Compound  System  Method  Remark  Result
reaction of adsorbed cyclo[CCHCH(O)CHCH] with adsorbed O to adsorbed cyclo[CCCH(O)CHCH] and OH on Ir(211)  -  RPBE//rev-vdW-DF2  not checked against measurements  reaction energy with each species adsorbed separately 0.30 eV
reaction N2* → 2 N* on Si-terminated tetragonal MoSi2(112) precovered with 16.9 Si per nm²  A = 1.24 nm²  r²SCAN+rVV10//rev-vdW-DF2  not checked against measurements; the surface itself rearranges; the layer rearranges into a lower form than its reference; the layer has a lower arrangement that the search missed  reaction energy with each species adsorbed separately -1.57 eV
Co(0001) with 4.8 Br per nm² on its terrace  etch step *CoBr + *Br → CoBr2(g) (the Co is an adatom, and takes Br from the terrace), 0.84 nm² cell  rev-vdW-DF2//r²SCAN+rVV10  not checked against measurements  energy change to the adsorbed product in its lowest-energy binding mode found -0.28 eV
amorphous SiO2 with 4.1 OH per nm²  reaction O-H* + HfCp(NMe2)3 → O-Hf(C5H5)(NMe2)2* + HNMe2 (HfCp(NMe2)3 = (cyclopentadienyl)tris(dimethylamido)hafnium), 1.45 nm² cell  ωB97M-V//r²SCAN+rVV10  not checked against measurements; one patch of a glass that a learned potential made; the slab has a lower form  reaction energy with the products still adsorbed, referenced to the separated reactants -2.14 eV; ΔE_rxn (separated reactants → separated products) -1.85 eV; byproduct desorption energy, E_des 0.30 eV
bare Ru(0001)  reaction Ru(EtCp)2 → C14H17Ru* + H* (by C-H scission; Ru(EtCp)2 = bis(ethylcyclopentadienyl)ruthenium) at a full inhibitor layer of butanoic acid (bound by nPrCOOH → C4H7O2* + ½ H2; 6.3 per nm²), less one molecule per cell,, 1.57 nm² cell  optB88-vdW//r²SCAN+rVV10  not checked against measurements; the inhibitors move aside, over an unknown barrier  reaction energy with the products still adsorbed, referenced to the separated reactants 1.27 eV
dissociation of adsorbed CH₃NH into adsorbed CH₂NH and H on Ni/Si-terminated NiSi(010) (b < a < c setting)  -  RPBE//rev-vdW-DF2  not checked against measurements  reaction energy with each species adsorbed separately -0.19 eV
the reaction Rh(acac)2* → Rh(CH3C(O)CC(CH3)O)(acac)* + H* on Al/Rh-terminated RhAl(110)  acac: acetylacetonate  optB88-vdW//rev-vdW-DF2  this method puts whole depositions too far uphill  reaction energy with each species adsorbed separately -0.42 eV
TiI* → Ti* + I* on Al-terminated γ-TiAl(110)  -  r²SCAN+rVV10//rev-vdW-DF2  this method puts whole depositions too far uphill; the energy of spin polarization is rev-vdW-DF2's; the slab's lower magnetic state isn't used  reaction energy with each species adsorbed separately 0.94 eV